Calculated properties

## ordered BeSiAs₁.₅P₀.₅ [Pm]
PBEsol results
remark: doubtful
direction-averaged hole mass m_h (harmonic mean): 0.277 m_e

## B₄Ir₃Rh₃Sc₂ [P2/m], Pd dopant on a Rh site (Pd_Rh) (site 1 of 3), 1/6 substitution
r2SCAN results
substitutional energy: 0.62 eV

## Ta4Pt4Si3Ge [Pm]
r2SCAN results
DOS within ~0.4 eV of E_F: 0.462 states/eV per atom
E_mix (ref. TaPtSi and TaPtGe, both Pnma): -4.025 meV/atom

## Ga₂Ru(0 0 1) surface [Fddd], slab thickness = 13.0 Å
mBEEF results
remark: doubtful: it includes the strain energy of another functional's geometry
surface energy per unit area: 1.82 J/m2

## Ag₃AsO₃ [R3c]
r2SCAN results
volume per atom: 14.2 Å3/atom

## Co₅Ir(0 1 0) surface [Cm], slab thickness = 6.4 Å
r2SCAN results
remark: doubtful: it includes the strain energy of another functional's geometry
surface energy per unit area: 2.41 J/m2

## AuKSe [Cmcm], Hg dopant on an Au site (Hg_Au), 1/8 substitution
mBEEF results
net μ_spin per cell: 0.999 μB
highest spin magnetic moment among all atomic sites: 0.218 μB

## AgMg₄Pt₂(101̄1) surface [R3̄m], slab thickness = 11.5 Å
r2SCAN results
remark: doubtful
DOS within ~0.2 eV of E_F: 0.347 states/eV per atom

## BeCd₃S₄ [P4̄3m], Te dopant on a S site (Te_S), 1/16 substitution
r2SCAN results
unit-cell parameter a: 5.659 Å
mean nearest-neighbor distance d_NN of the dopant site: 2.476 Å
relative change in mean atomic volume: 2.357 %

## HPbSeBr [C2/m], neutral H interstitial, 24-atom cell
mBEEF results
computed width of the largest electronic gap close to E_F: 1.383 eV
computed gap between the highest occupied and lowest unoccupied levels: 0.456 eV

## Ba2PtSi [Amm2], Zn substituting for Si, 1 in 8
PBEsol results
DOS within ~0.4 eV of E_F: 0.688 states/eV per atom

## ordered Zr₀.₅Ti₀.₅MoSi₂ [Pmm2], neutral missing Si atom (v_Si) (next to 3 Mo, 6 Si, 2 Ti and 1 Zr), 32-site supercell, all Δμ = 0 relative to the elemental phases
optPBE-vdW results
remark: doubtful: it includes the strain energy of another functional's geometry
defect formation energy: 2.28 eV

## La₂Rh₃Si₄Zn [P4̄m2], neutral missing Si atom (v_Si) (site 2 of 3), periodic cell with 40 atoms
HISS results
DOS within ~0.4 eV of E_F: 0.468 states/eV per atom

## AuPt₅ [P4/mmm], Ni dopant on a Pt site (Ni_Pt) (site 3 of 3), x_Ni = 20%
r2SCAN+SOC results
remark: doubtful
net μ_spin per cell: 1.845 μB

## Y5Co2Pt [Fmmm], Zn substituting for Co, 1 in 8
PBEsol results
unit-cell parameter a: 9.886 Å
cell parameter along the b axis: 10.17 Å
lattice parameter c: 14.15 Å
mean nearest-neighbor distance d_NN of the dopant site: 2.433 Å
relative change in mean atomic volume: 0.951 %

## As₂STi₅(1 0 0) surface [Pbam], slab thickness = 10.2 Å
HSE06 results
remark: doubtful: it includes the strain energy of another functional's geometry
surface energy per unit area: 2.03 J/m2

## HfSSe₉Sn₄, P dopant on a Se site (P_Se) (site 2 of 9) in a sheet, 1/18 substitution
r2SCAN results
remark: doubtful
work function φ: 6.10 eV

## CoCuNi₂ [I4/mmm]
EAM (force field) results
elastic constant C44: 112.3 GPa
ν (Hill average): 0.304
longitudinal wave speed c_L in a polycrystal: 5.491 km s⁻¹
polycrystalline transverse sound velocity: 2.912 km s⁻¹
Debye temperature derived from elastic moduli: 433.5 K

## ordered GaP₀.₁₂₅As₀.₇₅Sb₀.₁₂₅ [Pm], Bi dopant on an As site (Bi_As) (site 6 of 6), 1/12 substitution
SevenNet-0 (machine-learned potential) results
substitutional energy: 1.08 eV

## ordered PbSe₀.₃₇₅Te₀.₆₂₅ [P4̄m2], neutral missing Se atom (v_Se) (site 1 of 2), 32-site supercell, all Δμ = 0 relative to the elemental phases
rVV10 results
remark: doubtful: it includes the strain energy of another functional's geometry
defect formation energy: 2.36 eV

## GaNb₄Se₂Te₆ [Imm2], neutral missing Se atom (v_Se), periodic cell with 26 atoms
r2SCAN+SOC results
remark: doubtful: the average over energy may be far from the value at the Fermi level itself, and can even change the other way
DOS within ~0.4 eV of E_F: 0.417 states/eV per atom

## IKO₆Pt [P312]
MACE-MPA-0 (machine-learned potential) results
compression modulus: 47 GPa

## Ruddlesden–Popper O₁₀Sr₄Ti₃, Ga dopant on a Ti site (Ga_Ti) (site 2 of 2), x_Ga = 16.7%
HSE06 results
computed gap between the highest occupied and lowest unoccupied levels: 0.000 eV
highest spin magnetic moment among all atomic sites: 0.107 μB

## BaSrMgGa2As4 [Cm]
SevenNet-0 (machine-learned potential) results
polycrystalline transverse sound velocity: 1.727 km s⁻¹
Debye temperature derived from elastic moduli: 196.1 K